Calculated properties

Compound & Symmetry & Functional & a-axis length [Å] & c-axis lattice parameter [Å] & Density [g/cm³] & ⟨d$_{NN}$⟩ [Å] & Shortest bond length from O to its first coordination sphere [Å] & Maximum first-shell bond length around oxygen [Å] & experimental value \\
\hline
beryllium monoxide & P4$_2$/mnm & GGA-PBEsol & 4.614 & 2.690 & 2.901 & 1.618 & 1.618 & 1.673 & a = 4.75, c = 2.74 Å (β, high-temperature phase, prepared at 2100 C, X-ray diffraction), density = 2.69 g/cm³ (β, tetragonal, theoretical density, high-temperature phase) \\